1. In3P2As (Cm): SCAN calculated bandgap 0.51 eV
2. Rb2MgCdAs2 (P-4m2): DFT-HSE06 calculated bandgap 1.16 eV
3. MnSiO3 (R-3), -0.8% biaxial strain in the (0001) plane: PBEsol+DMFT calculated bandgap 5.71 eV
4. Si2N2O (Cmc21), +1.6% biaxial strain in the (100) plane: GW (G₀W₀@PBEsol) calculated bandgap 6.92 eV
5. In2Se5S (P1): HSE06+D3(BJ) calculated bandgap 1.39 eV
6. wurtzite AlN (P63mc): DFT-HSE06 calculated bandgap 5.62 eV [measured: band gap = 6.28 eV (hexagonal, 0 K)]
7. OsSn (P213): SCAN calculated bandgap 0.31 eV
8. BeZn3Se3Te (P3m1): DFT-HSE06 calculated bandgap 1.72 eV
9. Sr2LaNbO6 (C2/m): rSCAN calculated bandgap 3.69 eV
10. orthorhombic Cd2SnO4: DFT-HSE06 calculated bandgap 2.05 eV
11. LaYCu2 (Amm2): DFT-HSE06 calculated bandgap 0.00 eV
12. orthorhombic GdScO3, +3% uniaxial strain along [100]: B1WC calculated bandgap 5.60 eV
13. AuAg3 (I4/mmm), -3% biaxial strain in the (001) plane, other dimensions held: r²SCAN+D3(BJ)-ATM calculated bandgap 0.00 eV
14. Ca2SSe (R3m): DFT-HSE06 calculated bandgap 3.15 eV
15. MgCdZn2O4 (Cmmm), +0.75% shear strain between [010] and [001]: DD-RSH-CAM calculated bandgap 3.50 eV
16. Mg2CdZnSe4 (P-4m2): DFT-HSE06 calculated bandgap 2.67 eV
17. NS2O (P-1), at 6 GPa: DFT (LDA) calculated bandgap 1.36 eV
18. Li2MgCdBiSb (Pmm2): DFT-HSE06 calculated bandgap 0.92 eV
19. BaAu2GaGe (I-4m2), -2.25% biaxial strain in the (110) plane: mBEEF calculated bandgap 0.00 eV
20. YSc2In3S6 (C2/m): DFT-PBEsol calculated bandgap 0.45 eV
21. Zn7Al (Fm-3m): DFT-r2SCAN calculated bandgap 0.00 eV
22. Tl2PdCl3Br (Amm2): DFT-HSE06 calculated bandgap 2.26 eV
23. SrO2 (Pna21): CAM-B3LYP calculated bandgap 9.02 eV
24. Ta2Ga5Co (C222): PBEsol+DMFT calculated bandgap 0.00 eV
25. MgZnTe2 (P-4m2): DFT-HSE06 calculated bandgap 2.56 eV
26. W2Mo2Al3Pt (Cmm2), on the lattice of W2Mo2Ir3Pt: DFT-HSE06 calculated bandgap 0.00 eV
27. Y2InCu3O6 (C2/m), at 4 GPa: DFT-HSE06 calculated bandgap 3.34 eV
28. α-PbO2-type GeO2, +1.8% shear strain between [001] and [010]: DD-r²SCANH calculated bandgap 5.27 eV [measured: unstrained GeO2 (rutile, P42/mnm): band gap = 4.6 eV]
29. TiNbVW (F-43m), +1.5% biaxial strain in the (001) plane, other dimensions held: DFT-HSE06 calculated bandgap 0.00 eV
30. B2 AuMg, +0.75% biaxial strain in the (001) plane: DFT-HSE06 calculated bandgap 0.00 eV
31. InGa3As2Sb2 (R3m): DFT-HSE06 calculated bandgap 0.00 eV
32. TiO2 (P3221): evGW0@PBEsol calculated bandgap 6.49 eV [measured: TiO2 (phase not stated): band gap = 3.0 eV (bulk)]